crystal  space group  case  expt.  method  calculated band gap [eV]
As1 Ir2 La1 Si1  I4mm  -  -  DFT-HSE06  0.00
O3 Pb1 Ti1  P2₁/m  -  -  DFT (LDA)  2.96
As1 Hg2 I2  P1̄  -  -  vdW-DF3-opt1  1.35
Al2 In1 P1 Sb2  P3m1  -  -  DFT-PBEsol  0.00
Al1 Ba1 Cu1 Si2  I4̄m2  +1.6% strain applied along the [001] axis  -  DFT-HSE06  0.00
Hf2 Se6 Ti1  R3̄  (0001) in-plane biaxial strain of -1.5%  -  HSE06+D3(BJ)  0.24
Ag1 Au2 La1 Zn2  P3̄m1  fixed SrAu₂AgZn₂ cell  -  WC  0.00
Hf2InC  R-3m  -  Hf2InC (211 MAX phase, P63/mmc): band gap = 0 eV (a metal, no gap)  LDA (VWN)  0.00
Cd1 Mg2 O3  P3̄m1  (101̄0) in-plane biaxial strain of +1.6%  -  revM11  9.25
C1 Ge8 Si1  Imm2  (001) in-plane biaxial strain of -2.4%  -  DFT-PBEsol  0.00
Rb2Ag2SeTe  P-6m2  on the lattice of K2Ag2SeTe  -  DFT-HSE06  0.97
Li3LaAs2  P-3m1  -  -  DFT-HSE06  0.85